Computed values

Al3Ti (I4/mmm), Ti vacancy, D022 structure by r2SCAN meta-GGA (remark: this method missed its lab check on diffusion in compounds) => effective formation energy (stoichiometric crystal at 300 °C) 1.49 eV
MoP (molybdenum phosphide) (P$\bar{6}$m2, #187), freestanding 0.8-nm-thick (0001)-oriented thin film, 5 atomic layers, both faces Mo-terminated, with 5.5 F atoms/nm² adsorbed in an ordered layer on the top face, 300 K, current along [1-100] by r2SCAN meta-GGA (remark: not checked against measurements; for the clean film: magnetic here, unlike the bulk, perhaps spuriously; for the clean film: functionals differ widely on its moments) => ratio to the clean film's ballistic conductance (along the same crystal direction) 0.916
bare β-Si3N4(10-10), Cl atom (in Cl2Hf; bonded to Hf) of reacted HfCl4 (split into Cl2Hf (on N and Si) and 2 × Cl (on Si)), coverage 0.76 per nm² by PBEsol ΔSCF on r2SCAN+rVV10 geometries (remark: not checked against measurements; other products may be lower) => core-level Cl 2p3/2 binding-energy shift (relative to Cl bonded to Hf in gaseous HfCl4) -1.07 eV
single cadmium adatom on suspended monolayer MoTe$_2$ (1H polytype) without defects by RPBE on r2SCAN+rVV10 geometries (remark: not checked against measurements; assumes that the spin changes freely) => barrier to pass through the sheet from where it lands 3.01 eV
hydroxylated (0001) surface of α-Al$_2$O$_3$ with a bridging OH density of 15.3 nm⁻², C atom (in C2F3O2; bonded to 2 O and C) of the adsorbed product of the step OH* + CF3COOH → O2CCF3* + H2O, coverage 0.73 per nm² by r2SCAN on r2SCAN+rVV10 geometries (remark: the product may have lower forms) => Bader charge of C (ground state) 1.79 e
H-passivated Si(001)-2×1, except at the reaction site, with a single subsurface Sb atom just below that site, reaction SiH2Cl2(g) → SiH2Cl* + Cl* (dissociative adsorption) at the two atoms of one dimer (bare Si and bare Si), 2.36 nm² cell by transition-state theory on rev-vdW-DF2//r2SCAN+rVV10 (remark: r2SCAN+rVV10 missed its lab check on barriers) => log10 of the rate of crossing the barrier in s⁻¹ (from the gas at 1 Torr, per free site, 400 °C) 0.8, log10 of the rate of crossing the barrier in s⁻¹ (from the gas at 1 Torr, per free site, 600 °C) 1.0, log10 of the rate of crossing the barrier in s⁻¹ (from the gas at 1 Torr, per free site, 800 °C) 1.2, log10 of the rate of crossing the barrier in s⁻¹ (from the gas at 1 Torr, per free site, 1000 °C) 1.3, log10 of the rate constant of crossing the barrier in s⁻¹ (from the adsorbed state, 400 °C) 9.2, log10 of the rate constant of crossing the barrier in s⁻¹ (from the adsorbed state, 600 °C) 9.8
hydroxylated α-cristobalite SiO$_2$(101) (single silanols, 4.9 OH/nm²), band of the bend of CH bonded to two C and Hf (mixed with the C-C stretch of CH bonded to two C and Hf; the highest in wavenumber of 6 such; 2 modes per cell) at the reacting site after the step O-H* + HfCp(NMe2)3 → O-Hf(C5H5)(NMe2)2* + HNMe2, 1.6 nm² cell by rev-vdW-DF2 (remark: such values missed their lab check in r2SCAN+rVV10; the product may have lower forms) => harmonic wavenumber (intensity-weighted mean) 1427 cm-1
monoclinic hafnia (P2$_1$/c, #14), Au interstitial, in the lowest form on its migration path by r2SCAN meta-GGA (remark: a rival form or path lies close; not checked against measurements) => lowest principal value of the elastic dipole (positive if it expands the crystal) (charge +3, Fermi level at the valence band top) 11.2 eV, middle principal value of the elastic dipole (positive if it expands the crystal) (charge +3, Fermi level at the valence band top) 20.1 eV, highest principal value of the elastic dipole (positive if it expands the crystal) (charge +3, Fermi level at the valence band top) 24.1 eV
the reaction CH2N* → CH2* + N* on Si-terminated HfSi(210) (axes b < c < a) by rev-vdW-DF2 (remark: not checked against measurements) => reaction energy (each species adsorbed separately) -0.48 eV
gas-phase reaction MnCp(C2Me2)(CO)2 → MnCp(C2Me2)(CO) + CO, C2Me2: 2-butyne by ωB97M(2)//PBE0-D3(BJ) (remark: this method missed its lab check; far from the other functionals; a ground state's spin is unsure) => bond dissociation enthalpy at 298 K 237.4 kJ/mol
ZrO$_2$:Y (Pca2₁, 12.5% cation-site substitution, 3.12% of O sites vacant for charge balance), (001) film at +2% biaxial strain, one quasi-random Zr28Y4O62 cell, single domain, axis 1 the long one and 3 along the polarization as counted from fluorite by r2SCAN+rVV10 (remark: a more distorted form of the stress-free polar phase is lower) => clamped-ion piezoelectric constant e33 0.50 C/m², internal-strain part of the piezoelectric constant e33 -2.22 C/m², clamped-ion elastic constant C33 389 GPa
reaction [In(NO$_3$)(H$_2$O)$_5$]²⁺ ⇌ [In(NO$_3$)(OH)(H$_2$O)$_4$]⁺ + H⁺ in aqueous solution, ligand, in any protonation state: nitrate by DLPNO-CCSD(T)/CBS//B3LYP-D4 plus ωB97M-V/SMD solvation with no outer waters and a literature proton hydration energy (remark: the same calculation in ωB97M-V/SMD missed its lab check; the method's mean absolute error on like measurements is 4.4 log units) => pKa at 25 °C 0.5
single gas-phase pair of neutral Sr and Hf atoms, lowest electronic state found, relative to the separate atoms by scalar-relativistic ωB97M-V (remark: not checked against measurements) => interaction energy (0.35 Å apart) 9277.7 eV, interaction energy (0.4 Å apart) 6350.9 eV, interaction energy (0.45 Å apart) 4480.2 eV, interaction energy (0.5 Å apart) 3202.7 eV, interaction energy (0.6 Å apart) 1673.4 eV, interaction energy (0.7 Å apart) 944.5 eV
bare TiN(100), bis(ethylcyclopentadienyl)ruthenium adsorbed on a full inhibitor layer of HCOOH (bound by HCOOH → CHO2* + ½ H2; 5.6 per nm²), 1.78 nm² cell, gas at 10 Pa by transition-state theory on rev-vdW-DF2//r2SCAN+rVV10 (remark: not checked against measurements; with estimated vibrations) => log10 of the equilibrium fractional coverage by the intact molecule, ignoring reactions (250 °C) -8.4
gas-phase ion-pair formation e⁻ + 1,3,5-C6H3F3 → C6H3F2⁺ (SMILES Fc1c[c]cc(F)c1) + F⁻ + e⁻, parent molecule: 1,3,5-trifluorobenzene by ωB97M-V//ωB97X-D3(BJ) (remark: not checked against measurements) => thermochemical threshold energy at 0 K 10.98 eV
gaseous Ti(OiPr)⁺, triplet, cation of: isopropoxotitanium by ωB97X-D3(BJ) => Ti-O distance 1.712 Å